First-principles data

At the HSE06 level, a Si dangling bond (backed by three Si, a model of the Pb1 centre) with B in place of the Si near the interface of SiO2 on Si(001) (0.7 Å into the Si from interface 2) (remark: one site in one model; this method missed its lab check) shows a transition level above valence band of Si (0/-1) of 0.94 eV.
According to TASK, near-interface H interstitial in Si<sub>4</sub>O<sub>5</sub>N<sub>2</sub>/Si(001) (Δz = 8.2 Å into Si from interface 2, 2 Si bonded in the +1 state, 1 Si in the -1 state) (remark: one site in one model; the same calculation in HSE06 missed its lab check) has a transition level above valence band of Si (+1/-1) of 0.65 eV.